Simulation summary

| Formula | Symmetry | Theory | Mean Sb–neighbor distance (10 nearest neighbors) [angstrom] | Mean As–neighbor distance (10 nearest neighbors) [angstrom] |
|---|---|---|---|---|
| Mg₂Hf₂Pt₄Sb₃As | C2, #5 | r²SCAN | 2.980 | 2.955 |